First-principles data

[SevenNet-0 (machine-learned potential)] tetragonal Sr₂TiRuO₆ in P4/mmm, -1.5% biaxial strain in the (001) plane: V/N = 12 Å³/atom